Simulation summary

ordered Sn1.5Si1.5C (Pmm2, No. 25) by PBEsol -> D(E) averaged from about 0.4 eV below to about 0.4 eV above EF 0.216 states/eV per atom
TiIr2Co3Al2 (P-4m2, No. 115) by LDA -> D(E) averaged from about 0.4 eV below to about 0.4 eV above EF 0.892 states/eV per atom, spin polarisation of the electronic states near the Fermi level -45.82 %, largest local magnetic moment (spin contribution) 1.486 Bohr magnetons
In2Sb2Se3Te3 (P1, No. 1), S replacing Te (S(Te)) (site 3 of 3), 1/9 substitution by HSE06+D3(BJ) (remark: doubtful: the cells may differ in a second way, such as a distortion that only some of them made, so their differences needn't come from the stated change) -> D(E) averaged from about 0.4 eV below to about 0.4 eV above EF 0.062 states/eV per atom
NbPd6Cu (P4/mmm, No. 123), neutral Cu-on-Nb antisite (Cu(Nb)), cell size N_atoms = 32 by HSE03 -> D(E) averaged from about 0.4 eV below to about 0.4 eV above EF 0.673 states/eV per atom
BaAu4In6 (P-6m2), neutral Au vacancy (8-fold site), 33-atom cell by HSE06 -> D(E) averaged from about 0.4 eV below to about 0.4 eV above EF 0.332 states/eV per atom
SrAuP (I-4m2, No. 119), neutral P-on-Au antisite (P(Au)), cell size N_atoms = 30 by vdW-DF2 -> D(E) averaged from about 0.4 eV below to about 0.4 eV above EF 0.249 states/eV per atom
Mg2Ir3Zn3 (Amm2, No. 38), neutral vacancy on the Zn sublattice (V(Zn)) (12-fold site), cell size N_atoms = 24 by HISS -> D(E) averaged from about 0.4 eV below to about 0.4 eV above EF 0.430 states/eV per atom
B20 NiSi (P213) by LAK -> D(E) averaged from about 0.4 eV below to about 0.4 eV above EF 0.337 states/eV per atom